## NaAlP$_2$Se$_6$ (space group C2), atomically thin sheet, 1L
HSE12 results
CBM depth below vacuum: 3.4 eV

## PbCdZn2Se4 (space group I-4), (100) surface, 9.2 Å film
vdW-DF2 results
CBM depth below vacuum: 4.0 eV